First-principles data

CuOsO4 (I41md) by DFT (r2SCAN) → average volume per atom 10.3 Å³ per atom